Simulation summary

Formula	Case	Functional	Remark	Core-level O 1s binding energy (from the vacuum level of the adsorbate-free surface, calibrated to one measured line) [eV]	Core-level O 1s binding-energy shift (relative to the substrate's own line) [eV]
SiO2(101) (α-cristobalite, single SiOH: 4.9 nm⁻²)	O atom (in a molecule with no bond to the surface; bonded to S) of intact adsorbed MeSO3H, areal coverage of 0.61 per square nanometer	PBEsol ΔSCF on r²SCAN+rVV10 geometries	its lab check passed, but had no case like this	537.85	-0.09